Computed values

formula	space group	method	refractive index in the long-wavelength limit	electronic dielectric constant	n(589 nm)	birefringence in the long-wavelength limit	birefringence (λ = 589 nm)	constringence
SrAsS3	P21/c	r²SCAN+rVV10 shifted to the HSE06 gap	2.34	5.46	2.47	0.053	0.059	13